{"formula": "PmNpO4", "sg": "P4/mbm", "xc": "r²SCAN", "E_f [eV per atom]": -3.59}
{"formula": "Y4NiPd3", "sg": "Pmm2", "xc": "r²SCAN", "E_f [eV per atom]": -0.77}
{"formula": "NaCe3GeS7", "sg": "P6_3", "xc": "r²SCAN", "E_f [eV per atom]": -1.82}
{"formula": "Hf3Fe2Cu", "sg": "P4/mmm", "xc": "r²SCAN", "E_f [eV per atom]": -0.13}
{"formula": "MgCoSn2V3(PO4)6", "sg": "P1", "xc": "r²SCAN+U", "E_f [eV per atom]": -2.38}
{"formula": "YMg2Au2", "sg": "P2_1/m", "xc": "r²SCAN", "E_f [eV per atom]": -0.64}
{"formula": "potassium lanthanum fluoride (KLaF4)", "sg": "Pnma", "xc": "r²SCAN", "E_f [eV per atom]": -4.03}
{"formula": "Ti2O3F", "sg": "Pnnm", "xc": "r²SCAN+U", "E_f [eV per atom]": -3.33}
{"formula": "Y2Ni4CuAs3", "sg": "P-4m2", "xc": "r²SCAN", "E_f [eV per atom]": -0.79}
{"formula": "Sr2AuGeSi2", "sg": "Fmmm", "xc": "r²SCAN", "E_f [eV per atom]": -0.70}
{"formula": "LiVO(PO4)", "sg": "P-1", "xc": "r²SCAN+U", "E_f [eV per atom]": -2.57}
{"formula": "CaGaAl", "sg": "Pnma", "xc": "r²SCAN", "E_f [eV per atom]": -0.48}